DFT results

tetragonal Ir5CuAl4 (space group P4/mmm) | HSEsol | calculated band gap Eg: 0.00 eV
orthorhombic TiMoPt2Al4 (space group Pmmm) | r2SCAN+SOC | average volume per atom: 14.9 A^3/atom
rhombohedral SrSnSe2 (space group R-3m) | BEEF-vdW | wavenumber of the lowest-lying optical phonon at the Brillouin zone centre (negative if imaginary): 30.67 cm-1
tetragonal Pb5S2Se3 (space group I4/mmm) | WC (remark: doubtful: the gap is so narrow that the bands may be inverted) | conduction-band effective mass: 0.12 m0
monoclinic Ag2Zn2TeO6 (space group C2/m), at a pressure of 16 GPa | r2SCAN meta-GGA | average volume per atom: 11.4 A^3/atom
orthorhombic Nb2CN (space group Cmc21) | HSE06 hybrid DFT | calculated band gap Eg: 0.00 eV
Ba3SrGe2S8 (space group Pm) | HSE06 hybrid DFT | calculated band gap Eg: 3.60 eV
monoclinic CdBiSbF8 (space group Cm), keeping the MgBiSbF8 lattice | HSE06+D3(BJ) | calculated direct band gap: 5.805 eV
monoclinic AgAlSTe (space group Cc) | r2SCAN+D3(BJ)+SOC | average volume per atom: 25.1 A^3/atom
monoclinic Sr2CdO2Br2 (space group C2/m) | r2SCAN meta-GGA | average volume per atom: 23.2 A^3/atom
orthorhombic NaLi2F3 (space group Immm) | r2SCAN meta-GGA | conduction-band effective mass: 0.68 m0
tetragonal RhAl3 (space group P4/nmm) | PET-OMat-S (machine-learned potential) | incompressibility: 110 GPa